Computed values

- TiTa₂Co₉ (space group P3m1): PBE density of states within about 0.4 eV of the Fermi energy 1.319 states/eV per atom, near-EF spin polarization -32.15 %, largest local spin magnetic moment μ_spin 1.491 Bohr magnetons
- rock salt LiI, (001)-oriented surface, t_film = 5.9 Å: HSE06@PBE calculated minimum direct energy gap 5.321 eV; vs measured: bulk LiI (NaCl structure, Fm-3m): band gap = 6.1 eV
- BeCdSn2P4 (space group I-4), Sb substituting for Sn (site 1 of 2), 1 in 8: PET-OMat-S (machine-learned potential) energy of substitution 0.98 eV
- Si, (111)-oriented surface, film thickness: 15.8 Å, termination: H: PBE electron affinity (EA) 3.84 eV